Crystal  Space group  System  Theory  Remark  Result
amorphous Si3N4 film surface with NH2 and NH site densities of 4.3 and 4.3 nm⁻², respectively  -  reaction N-H* + Ru(EtCp)2 → N-Ru(EtCp)* + EtCpH (Ru(EtCp)2 = bis(ethylcyclopentadienyl)ruthenium) at a full inhibitor layer of 1,2,4-triazole (bound by triazole + NH2* → C2H2N3* + NH3; 3.4 per nm²), less one molecule per cell,, 1.16 nm² cell  rev-vdW-DF2//r²SCAN+rVV10  not checked against measurements; its edge-sharing tetrahedra may be unusually reactive; one patch of a glass that a learned potential made; the slab has a lower form  ETS relative to the separated reactants 2.12 eV; activation energy Ea referenced to the adsorbed state 3.09 eV; change in transition-state energy on inhibition, inhibited minus uninhibited, most favourable site on each surface 0.50 eV; ΔE_rxn (separated reactants → adsorbed products) 1.18 eV; overall energy change of reaction from isolated reactants to isolated products 1.96 eV
the reaction H2* → 2 H* on Al/Sc-terminated Al3Sc(111)  -  -  harmonic transition-state theory on RPBE//rev-vdW-DF2  DFT didn't follow the whole path  log10 of the forward rate constant in s⁻¹ at 200 °C 7.6; log10 of the forward rate constant in s⁻¹ at 300 °C 8.4; log10 of the forward rate constant in s⁻¹ at 400 °C 8.9; common logarithm of the rate constant of the back reaction in s⁻¹ per site, at 300 °C and unit coverages 4.4; log₁₀ of the surface reaction probability per collision from the gas phase at 300 °C -5.4
titanium at the coincidence-lattice interface of ruthenium (0001) with the nitrogen-terminated (111) face of TiN  -  one solute atom per 1.01 nm², matched at 16:13 surface cells, rotated by 13.9°, TiN strained by 0.3% and 0.3%  DFT (PBEsol)  the same calculation in r2SCAN missed its lab check; an idealized interface, with no sites tried inside the TiN  Rice-Wang ΔW_sep per solute, solute retained on the cleaved Ru surface (< 0 embrittling) 1.83 eV
perovskite CaTiO3  -  (001) film clamped to the lattice of SrRuO3, space group Pmn21, pseudocubic axes a ≤ b  DFT-LDA  not checked against measurements  lattice parameter a 3.864 Å; lattice constant b 3.864 Å; lattice parameter c 3.703 Å; V/Z 55.30 Å3; average cation–anion–cation bond angle between linked octahedra 153.1 degrees
Al(C2H5)3* + TaF5* -> Al(C2H5)3F* + TaF4* on Al-terminated Al3Ta (110)  -  -  RPBE//rev-vdW-DF2  only an estimate, as no saddle converged; further bonds break past the saddle  activation energy relative to the separately adsorbed reactants 0.16 eV
gaseous MoCl4(NH2)⁻  -  triplet, anion of: amidotetrachloromolybdenum  B2GP-PLYP-D3(BJ)//ωB97X-D3(BJ)  the singlet is spin-contaminated, so the true gap is probably about twice this  singlet–triplet splitting ΔEST (singlet minus triplet, no ZPE) 0.38 eV
free-standing (111) slab of monoclinic (P21/c) Hf0.5Zr0.5O2 with 5 cation layers  -  Hf and Zr in alternate planes, with 3 NH3 taken up on each face per 49 Å² cell  r²SCAN+rVV10  not checked against measurements; sensitive to the arrangement of H  d_1,2 (cation layers numbered from the higher-E_vac surface) 2.831 Å; d_2,3 (cation layers numbered from the higher-E_vac surface) 2.831 Å; d_3,4 (cation layers numbered from the higher-E_vac surface) 2.830 Å; d_4,5 (cation layers numbered from the higher-E_vac surface) 2.825 Å
amorphous ternary oxide containing indium and zinc in a mole ratio of 1 to 1  -  O atom (bonded to 3 In; 2.67 Å from the defect) at interstitial H (charge +1; as a hydroxyl; nearest metals Zn at 2.4 Å, Zn at 2.6 Å, In at 2.6 Å, In at 2.8 Å and In at 3.0 Å)  r2SCAN meta-GGA  not checked against measurements; a learned potential made the glass; without the cell's charged background, about 0.2 eV higher per unit of positive charge; with the core hole its sign may differ  initial-state O 1s core-level shift (CLS) from the mean O binding energy in the defect-free film -0.34 eV; O 1s binding energy shift in the initial-state approximation, relative to the same atom without the defect 0.10 eV
c-BN  -  boron–nitrogen divacancy (V_B–V_N), charge -1, spin 1/2, about Cs symmetry, nucleus: B with 4 N at 1.51 to 1.59 Å, 1.51 Å from the atom with the most spin  HSE06 hybrid DFT  in a test radical the isotropic part was over 25% off the all-electron value  isotropic component of the boron-11 hyperfine interaction -18.5 MHz; dipolar hyperfine coupling T of ¹¹B (A∥ = a_iso + 2T) 2.64 MHz
α-Al2O3  -  Hf–O complex (Hf_Al–O_i), charge +1, C1 symmetry  HSE06 at r²SCAN's lattice  -  bond length r(O–O) in the defect center 1.392 Å
SnO2 (P42/mnm) heavily doped with Cl to 1.1×10²¹ cm⁻³ (2.08% substitution of O)  -  periodic array of neutral dopants, at the undoped r2SCAN lattice, site symmetry mm2, no spin-orbit coupling  r2SCAN meta-GGA  the same calculation in HSE06 missed its lab check; another form is close in energy, and other methods may prefer it  conductivity effective mass along c (pristine host, rigid-band model, same electron density) 0.356 m_0; optical effective mass normal to c of the undoped host at the same electron density in the rigid-band approximation 0.435 m_0
AlB2-type VB2  P6/mmm  -  RPBE  not checked against measurements  dimensionless electron–phonon coupling λel-ph 0.309; transport electron-phonon coupling constant λtr along a 0.386; λtr along the c axis 0.381; logarithmically averaged phonon energy ħω_log 41.5 meV
amorphous InGaZnO4  -  Ga atom (with a share of the trapped electrons; neighbours O at 1.87, 1.88 and 1.98 Å; nearest metal Ga at 2.53 Å; 1.46 Å from the defect) at an O vacancy (charge 0; the missing O was bonded to 2 Ga and 1 Zn; nearest metals Ga at 1.4 Å, Ga at 1.5 Å, Zn at 2.8 Å, In at 2.9 Å and In at 3.4 Å)  HSE06 ΔSCF on r²SCAN geometries  not checked against measurements; a learned potential made the glass; includes a lasting rearrangement of the glass  Ga 2p chemical shift in binding energy, referenced to the average of all Ga sites in the defect-free film -0.47 eV
isolated neutral Cr–Cu diatomic system  -  lowest electronic state found, relative to the separate atoms  scalar-relativistic r²SCAN  not checked against measurements  two-body interaction energy at 1.2 Å separation 28.78 eV; two-body interaction energy at 1.3 Å separation 17.76 eV; two-body interaction energy at 1.4 Å separation 10.90 eV; two-body interaction energy at 1.5 Å separation 6.502 eV; two-body interaction energy at 1.6 Å separation 3.626 eV; two-body interaction energy at 1.8 Å separation 0.453 eV
gaseous La(tBu)Cl2  -  name: (tert-butyl)dichlorolanthanum  ωB97M-V//ωB97X-D3(BJ)  -  C(2p) character of the hole left by vertical ionisation 56 %; La(5d) character of the hole left by vertical ionisation 18 %; H(1s) character of the hole left by vertical ionisation 16 %; fraction of the vertically ionized orbital outside the occupied free-atom shells 5 %; √⟨r²⟩ of the orbital emptied upon vertical ionization 1.8 Å
isolated Mo adatom at the B-type step (triangular microfacet) on Au(111)  -  -  transition-state theory on PBEsol with r²SCAN+rVV10's prefactor  the same calculation in r2SCAN+rVV10 missed its lab check on barriers; the adatom is metastable, as it's lower once it enters or rearranges the surface  terrace diffusion hop rate per path at 25 °C 1.7e+10 s⁻¹; terrace diffusion hop rate per path at 100 °C 4.1e+10 s⁻¹
dried a-SiO2 with strained, exposed Si atoms and 1.4 free OH groups per nm²  -  surface O atom (bonded to H and Si, and to Hf of the adsorbate; 0.3 Å below the adsorbate-free surface's top heavy atom) beside intact adsorbed HfCl4, coverage 0.69 per nm²  PBEsol ΔSCF on r²SCAN+rVV10 geometries  its lab check passed, but had no case like this; one small patch, and a learned potential made the glass; the surface is metastable, as it has a lower form; at best metastable, as a reacted form is lower  O 1s core-level binding energy (CLBE, from the surface's pre-adsorption vacuum level, aligned to one measured peak) 539.61 eV; ΔBE(O 1s) vs. the substrate peak 1.44 eV
wurtzite GaN with In on 33.3% of the cation sites  -  (0001) film at 0% biaxial strain, one quasi-random Ga32In16N48 cell, uniform polarization reversal through the layered hexagonal structure  DFT (PBEsol)  not checked against measurements  activation barrier for ferroelectric switching 497.9 meV per formula unit; energy of the polarization-reversed state with respect to the starting state, for a fixed dopant arrangement 0.1 meV per formula unit; Ps along c (ΔP/2) 123.9 μC/cm²
gas-phase reaction HfCpCl3 + Si(O)(OSiH3)2 → Hf(OSiCl(OSiH3)2)CpCl2  -  second reactant: a molecular model of a silanone, which is an Si=O; surface modeled: silica  ωB97X-D3(BJ)  -  Hirshfeld partial charge on Hf in the reaction product 0.65 e; Hirshfeld charge of the reaction-site Si atom in the product 0.56 e
bixbyite In2O3  -  In-site Mn (Mn_In), charge 0, spin 2, on the In site with 6 O at a mean 2.19 Å, about C2 symmetry, nucleus: Mn with 6 O at 1.93 to 2.30 Å, part of the defect and with the most spin  DD-PBE0 on HSE06 geometries  not checked against measurements  ⁵⁵Mn NQCC (eQV_zz/h) 20.2 MHz
amorphous In-Ga oxide (In:Ga = 1:2)  -  Ga atom (with a share of the trapped electrons; neighbours O at 1.90, 1.92 and 1.94 Å; nearest metal Ga at 2.42 Å; 1.83 Å from the defect) at an O vacancy (charge 0; the missing O was bonded to 4 Ga; nearest metals Ga at 1.8 Å, Ga at 2.1 Å, Ga at 2.3 Å, Ga at 2.3 Å and Ga at 3.2 Å)  r²SCAN ΔSCF  not checked against measurements; a learned potential made the glass  Ga 2p chemical shift in binding energy, referenced to the average of all Ga sites in the defect-free film -0.08 eV
inward diffusion of C at the Al/Ni-terminated NiAl(110) surface  -  1.4 C atoms/nm², from its most stable site up to 2.15 Å deep to that 2.15 to 4.3 Å deep  RPBE + harmonic transition-state theory on rescaled rev-vdW-DF2 geometries and vibrations  not checked against measurements; a whole plane shifted sideways, so it may depend on the slab's size  log10 k (k in s⁻¹) at 200 °C 3.7; log10 k (k in s⁻¹) at 300 °C 5.4; log10 k (k in s⁻¹) at 400 °C 6.5
polar Pca2₁ phase of HfO2 with 3.12 cat.% Ca and compensating vacancies on 1.56% of O sites  -  clamped to the polar phase's (111) plane at +2% biaxial strain, in its own lowest orientation, one quasi-random Hf31CaO63 cell  r²SCAN+rVV10  -  mean Ca charge state from Bader partitioning, positive for electron loss 1.58 e; mean Hf charge state from Bader partitioning, positive for electron loss 2.73 e; mean O charge state from Bader partitioning, positive for electron loss -1.37 e
an antiparallel bilayer of WS2 on MoS2 in AbA CbC stacking  -  sites lettered from the bottom, anions in capitals, strained to a common lattice, doped by two symmetric gates, carriers at 300 K, atoms held fixed  rev-vdW-DF2  not checked against measurements  electronic free energy relative to AbA BaB stacking with 3×10¹³ holes per cm² 18.04 meV per unit cell; electronic free energy relative to AbA BaB stacking with 1×10¹³ holes per cm² 17.97 meV per unit cell; electronic free energy relative to AbA BaB stacking with 0.3×10¹³ holes per cm² 17.91 meV per unit cell; electronic free energy relative to AbA BaB stacking with no carriers 17.87 meV per unit cell; electronic free energy relative to AbA BaB stacking with 0.3×10¹³ electrons per cm² 17.89 meV per unit cell; electronic free energy relative to AbA BaB stacking with 1×10¹³ electrons per cm² 18.00 meV per unit cell